First-principles data

r2SCAN run on Cs2MgBr4 (Pnma) finished: volume = 40 Å³/atom
PBEsol run on rhombohedral ScMo₂B₆ (R-3m) finished: volume = 9 Å³/atom